bare RuAl(110), surface Ru atom (bonded to H, 6 Al and 4 Ru, and to C of the adsorbate; 0.1 Å above the adsorbate-free surface's top heavy atom) beside reacted SiMe3(OMe) (split into C3H9OSi (on Al and Ru) and CH3 (on Al and Ru)), coverage 1.00 per nm² / r²SCAN ΔSCF on r²SCAN+rVV10 geometries (remark: its lab check passed, but had no case like this; other products may be lower) / Ru 3d5/2 binding energy shift relative to the substrate peak 0.10 eV / initial-state contribution to the Ru 3d5/2 core-level shift relative to the substrate peak 0.20 eV / final-state contribution to the Ru 3d5/2 core-level shift relative to the substrate peak -0.10 eV